Formula	Case	Theory	Remark	Solution energy (taking up bixbyite Sm2O3 and giving off monoclinic HfO2) [eV per Sm]
a free-standing (001) film of 6 cation layers cut from monoclinic (P21/c) Hf0.5Zr0.5O2	Hf and Zr in alternate planes, 2×1 cell, bare, doped with 2 Sm for Hf and 1 O vacancy per 53 Å² cell, dopants in the second cation layer at the face with the lower vacuum level before doping	one-shot HSE06 on r2SCAN+rVV10 orbitals and geometries	not checked against measurements	0.576